Computed values

When an O atom (bonded to 1 In and 2 Ga; to 2 In and 1 Ga without the defect; 1.83 Å from the defect) at interstitial H (charge -1; as a hydroxyl; nearest metals Ga at 2.4 Å, Zn at 2.6 Å, In at 2.8 Å, Ga at 3.0 Å and Ga at 3.1 Å) in a-InGaZnO (In:Ga:Zn = 2:3:1) is calculated with HSE06 on r2SCAN geometries (remark: such values missed their lab check; a learned potential made the glass; metals trap two of the electrons, and in HSE06 such forms are almost never as stable as charge +1; includes a lasting rearrangement of the glass), the ¹⁷O QCC (C_Q) is 3.32 MHz.

When an O atom (bonded to 2 Ga and 1 Zn; 2.70 Å from the defect) at interstitial H (charge +1; as a hydroxyl; nearest metals Ga at 2.3 Å, Ga at 2.8 Å, Ga at 2.9 Å, Zn at 2.9 Å and Ga at 3.1 Å) in non-crystalline Ga-Zn oxide of metal composition Ga:Zn = 5:1 is calculated with DFT (r2SCAN) (remark: such values missed their lab check; a learned potential made the glass), the ¹⁷O QCC (C_Q) is 5.63 MHz and the η_Q is 0.53.

When an O atom (bonded to 1 Ga and 2 Zn; 3.27 Å from the defect) at an O vacancy (charge 0; the missing O was bonded to 3 Ga; nearest metals Ga at 1.5 Å, Ga at 1.9 Å, Ga at 2.2 Å, Ga at 3.1 Å and Zn at 3.4 Å) in amorphous Ga-Zn oxide (Ga:Zn = 2:1) is calculated with HSE06 on r2SCAN geometries (remark: such values missed their lab check; a learned potential made the glass; includes a lasting rearrangement of the glass), the ¹⁷O QCC (C_Q) is 4.57 MHz.

We ran LAK on r2SCAN geometries on an O atom (bonded to 3 Ga; to 4 Ga without the defect; 3.79 Å from the defect) at an O vacancy holding one H (charge +1; as H on metal; the missing O was bonded to 3 Ga; nearest metals Ga at 1.8 Å, Ga at 2.0 Å, Ga at 2.1 Å, Ga at 3.1 Å and Ga at 3.6 Å) in non-crystalline In-Ga oxide of metal composition In:Ga = 1:5 (remark: such values missed their lab check; a learned potential made the glass) and found that its ¹⁷O QCC (C_Q) is 4.90 MHz.

When an O atom (bonded to 2 Ga and 2 Zn; 3.23 Å from the defect) at interstitial H (charge -1; as H on metal; nearest metals Zn at 1.7 Å, Zn at 1.7 Å, Zn at 3.2 Å, Ga at 3.3 Å and Ga at 3.3 Å) in non-crystalline Ga-Zn oxide of metal composition Ga:Zn = 1:1 is calculated with DFT (r2SCAN) (remark: such values missed their lab check; a learned potential made the glass; usually not the lowest form at this charge), the ¹⁷O QCC (C_Q) is -2.61 MHz and the η_Q is 0.22.

We ran DFT (r2SCAN) on an O atom (bonded to 3 Ga; 2.71 Å from the defect) at an O vacancy holding one H (charge +1; as H on metal; the missing O was bonded to 2 In and 2 Ga; nearest metals Ga at 1.9 Å, In at 2.1 Å, In at 2.3 Å, Ga at 2.5 Å and Ga at 3.7 Å) in non-crystalline In-Ga oxide of metal composition In:Ga = 1:2 (remark: such values missed their lab check; a learned potential made the glass; the structure isn't a minimum in HSE06) and found that its ¹⁷O QCC (C_Q) is 4.96 MHz and its η_Q is 0.38.

We ran DFT (r2SCAN) on an O atom (of a hydroxyl; neighbours Zn at 1.98 Å (which has 4 O), Zn at 2.12 Å (5 O), In at 2.21 Å (6 O); H at 1.026 Å; 1.03 Å from the defect) at interstitial H (charge +1; as a hydroxyl; nearest metals Zn at 2.5 Å, Zn at 2.5 Å, In at 2.7 Å, In at 2.7 Å and In at 2.8 Å) in non-crystalline In-Zn oxide of metal composition In:Zn = 5:1 (remark: such values missed their lab check; a learned potential made the glass; the sign means little, as η is near 1) and found that its ¹⁷O QCC (C_Q) is 3.47 MHz and its η_Q is 0.80.